Simulation summary

* (100) Cl5Cs2Tl surface (#107), 15.4 Å film: DFT (LDA) (remark: doubtful: it includes the strain energy of another functional's geometry) surface energy γ 0.17 J/m²